Simulation summary

r2SCAN predicts that a (010) film of Pd3Te2 (about 11 Å thick, with S for the outermost Te) has a work function φ of 4.96 eV.